First-principles data

Formula & Symmetry & Case & Theory & Remark & Result \\
\hline
La8O8Te3Se & P4/mmm & - & DFT-r2SCAN & - & strongest infrared line 297 cm-1; strongest infrared line's intensity 8767 km/mol; total infrared intensity 17782 km/mol; highest polar longitudinal frequency 529 cm-1 \\
MoRu7 & P-6m2 & - & DFT-r2SCAN & - & plasma energy (a) 5.9 eV; plasma energy (c) 6.7 eV \\
full-Heusler Ru2TiGe & - & - & DFT-r2SCAN & - & rms displacement along one axis at 0 K (Ru) 0.031 Å; rms displacement along one axis at 0 K (Ti) 0.038 Å; rms displacement along one axis at 0 K (Ge) 0.036 Å \\
In2Se5 & Cc & - & DFT-r2SCAN & - & band edge's slope at 300 K (valence edge at a fixed lattice) 0.26 meV/K; band edge's zero point shift (valence edge at a fixed lattice) 42 meV; band edge's shift at 300 K (valence edge at a fixed lattice) 103 meV \\
Rb2Pt(IO3)6 & R-3 & at 300 kelvin & DFT-r2SCAN & - & lattice thermal conductivity within one 100 nm grain (a) 1.1 W/(m K); lattice thermal conductivity within one 100 nm grain (b) 1.1 W/(m K); lattice thermal conductivity within one 100 nm grain (c) 1.1 W/(m K) \\
2H-copper gallium oxide & P6_3/mmc & - & DFT-HSE06 & - & electronic permittivity 4.75; refractive index 2.18; birefringence 0.238; reflectance below the gap 0.138; electronic polarisability 5.78 Å³ per formula unit \\
SrMgP2O7 (strontium magnesium pyrophosphate) & P2_1/c & electrons & HSE06 + spin-orbit coupling & - & Seebeck coefficient at 300 K (doping 1e+18 per cm³) -400 μV/K; Seebeck coefficient at 300 K (doping 1e+19 per cm³) -210 μV/K; Seebeck coefficient at 300 K (doping 1e+20 per cm³) -67 μV/K \\
ZrTiS6 & Pm & - & r2SCAN and r2SCAN+rVV10 & - & largest Pockels coefficient 2.95 pm/V; largest n3r 62.8 pm/V; largest n3r over the permittivity along the field 5.58 pm/V \\
Ba2WO5 & Pnma & - & DFT-r2SCAN & without LO-TO splitting & top optical phonon 842 cm⁻¹ \\
RbVO2(SO4)·3H2O & P2_1 & electrons & HSE06 + spin-orbit coupling & The electrons are so heavy that they may hop rather than move in bands, which the calculation assumes & highest power factor over relaxation time (300 K) 13 ×10¹⁰ W/(m K² s); highest power factor over relaxation time (600 K) 16 ×10¹⁰ W/(m K² s); highest power factor over relaxation time (900 K) 15 ×10¹⁰ W/(m K² s) \\
Ba2Bi2O7 & Imma & - & HSE06 + spin-orbit coupling & - & undoped carriers of each sign (900 K) 1.4e+16 per cm³ \\
SmIrSi3 & I4mm & - & r2SCAN + spin-orbit coupling & The undoped crystal's own electrons and holes change the coefficient by 10 μV/K or more up to 10²¹ per cm³ at 300 K, up to 10²¹ at 600 K and up to 10²¹ at 900 K, and the second set's often at heavier doping and lower temperature too. Those values hang on the overlap, and on giving electrons and holes the same relaxation time. In the DFT code and without spin-orbit coupling, HSE06 gives these bands no gap & undoped carriers of each sign (300 K) 3.3e+21 per cm³; undoped carriers of each sign (600 K) 3.4e+21 per cm³; undoped carriers of each sign (900 K) 3.4e+21 per cm³ \\
Mg3Ta6O11 & P-3m1 & electrons & HSE06 + spin-orbit coupling & - & Seebeck coefficient at 300 K (doping 1e+18 per cm³) -641 μV/K; Seebeck coefficient at 300 K (doping 1e+19 per cm³) -443 μV/K; Seebeck coefficient at 300 K (doping 1e+20 per cm³) -248 μV/K; Seebeck coefficient at 300 K (doping 1e+21 per cm³) -71 μV/K \\
high-temperature monoclinic bismuth(III) phosphate & - & at 600 kelvin & DFT-r2SCAN & - & lattice thermal conductivity (a) 1.6 W/(m K); lattice thermal conductivity (b) 1.5 W/(m K); lattice thermal conductivity (c) 2.0 W/(m K) \\
InSbO4 (indium antimonate) & P2_1/c & - & DFT-r2SCAN & - & mean phonon frequency (In) 175 cm-1; mean phonon frequency (Sb) 241 cm-1; mean phonon frequency (O) 465 cm-1 \\
triclinic tungsten(VI) oxide & P-1 & at 300 kelvin & DFT-r2SCAN & - & cubic forces at classical thermal displacements percent of harmonic 13; four phonon percent of heat carrying phonons scattering 7; tunnelling percent of conductivity 12 \\